First-principles data

Task: estimate the r2SCAN meta-GGA result for Co-for-Al substitution at the Σ5 (310)[001] symmetric tilt grain boundary in RhAl of CsCl type (most compressed Al substitutional site, solute coverage 1/0.84 nm⁻²) (remark: not checked against measurements).
Answer: segregation energy relative to a substitutional site in bulk RhAl (negative = favorable segregation) 0.40 eV